DFT results

Formula  Symmetry  Method  Remark  Mixing enthalpy with respect to P63mc CaAgBi and P63mc PbAgBi [meV per atom]
CaPb3Ag4Bi4  Cm  r2SCAN meta-GGA  doubtful: it includes the strain energy of another functional's geometry  16.14